Calculated properties

We ran r²SCAN+rVV10 on a C atom (in C3H9Si; bonded to 3 H and Si; one of 3 alike) of the adsorbed product of the step O-H* + SiMe3(NMe2) → O-SiMe3* + HNMe2 on hydroxylated α-Al<sub>2</sub>O<sub>3</sub>(1-102) surface with 4.1 terminal and 4.1 bridging OH groups per nm² (adsorbed at an areal density of 0.82/nm²) (remark: the product may have lower forms) and found that its length of the C–H bond is 1.09 Å, its length of the C–Si bond is 1.87 Å and its height along the surface normal, measured from the adsorbate-free slab's topmost heavy atom is 2.1 Å. We ran r²SCAN+rVV10 on a C atom (bonded to 2 H, O and C; one of 4 alike) of intact adsorbed Si(OEt)4 on pristine NiAl(110) (adsorbed at an areal density of 1.08/nm²) (remark: partly dissociated, with a bond stretched by over 18%) and found that its length of the C–H bond is 1.10 Å, its length of the C–O bond is 1.43 Å, its C–C bond length is 1.51 Å and its height along the surface normal, measured from the adsorbate-free slab's topmost heavy atom is 3.6 Å. When a C atom (bonded to H and 3 F) of intact adsorbed CHF3 on hydroxylated monoclinic HfO2(-111), with 2.3 terminal OH and 2.3 bridging OH per nm² (coverage 0.76 per nm²) is calculated with r²SCAN+rVV10, the length of the C–H bond is 1.09 Å, the d<sub>min</sub>(C–F) is 1.32 Å, the C-F bond length (max) is 1.39 Å and the height along the surface normal, measured from the adsorbate-free slab's topmost heavy atom is 1.3 Å. When a C atom (bonded to 3 H and C; one of 5 alike) of intact adsorbed Nb(OEt)5 on hydroxylated α-cristobalite SiO<sub>2</sub>(101) (single silanols, 4.9 OH/nm²) (adsorbed at an areal density of 0.61/nm²) is calculated with r²SCAN+rVV10, the length of the C–H bond is 1.09 Å, the C–C bond length is 1.52 Å and the height along the surface normal, measured from the adsorbate-free slab's topmost heavy atom is 1.3 Å. When a C atom (in C3H8AlO2; bonded to 3 H and C; one of 2 alike) of the adsorbed product of the step O-AlMe(OiPr)* + H2O → O-Al(OH)(OiPr)* + CH4 (earlier: AlMe2(OiPr) monomer binds at O-H and loses Me as CH4) on amorphous InGaZnO4 with 6.9 OH per nm² (coverage 0.86 per nm²) is calculated with r²SCAN+rVV10 (remark: one small patch, and a learned potential made the glass; the surface is metastable, as it has a lower form; the product may have lower forms), the length of the C–H bond is 1.09 Å, the C–C bond length is 1.51 Å and the height along the surface normal, measured from the adsorbate-free slab's topmost heavy atom is 2.0 Å. We ran r²SCAN+rVV10 on a C atom (bonded to 3 H and S) of intact adsorbed MeSO3H on half-monolayer (2×1) phase of O in triply coordinated sites on Mo(110) (adsorbed at an areal density of 0.89/nm²) (remark: at best metastable, as a reacted form is lower) and found that its length of the C–H bond is 1.09 Å, its length of the C–S bond is 1.76 Å and its height along the surface normal, measured from the adsorbate-free slab's topmost heavy atom is 2.8 Å. When a C atom (bonded to H, 2 C and Ru, and to W of the surface) of intact adsorbed RuCp2 on bare W(110) surface (adsorbed at an areal density of 0.88/nm²) is calculated with r²SCAN+rVV10 (remark: partly dissociated, with a bond stretched by over 18%), the length of the C–H bond is 1.14 Å, the shortest C–C bond length is 1.44 Å, the longest C-C bond distance is 1.52 Å, the length of the C–Ru bond is 2.35 Å, the C–W bond length to the surface is 2.26 Å and the height along the surface normal, measured from the adsorbate-free slab's topmost heavy atom is 2.3 Å. We ran r²SCAN+rVV10 on a C atom (bonded to 3 H and N; one of 2 alike) of gaseous 1,3-dimethylimidazol-2-ylidene (IMe) (isolated molecule) and found that its length of the C–H bond is 1.09 Å and its length of the C–N bond is 1.45 Å.